Ru [P63/mmc], ordered alloy with V on 1 of 16 Ru sites, neutral Ru15V cell of symmetry P-6m2, in tension along [0001], other stresses relaxed | DFT-PBEsol | tensile Cauchy stress σ at a strain of 11.2%: 44.3 GPa | tensile Cauchy stress σ at a strain of 12.5%: 43.6 GPa | tensile Cauchy stress σ at a strain of 13.8%: 43.1 GPa | tensile Cauchy stress σ at a strain of 15%: 41.9 GPa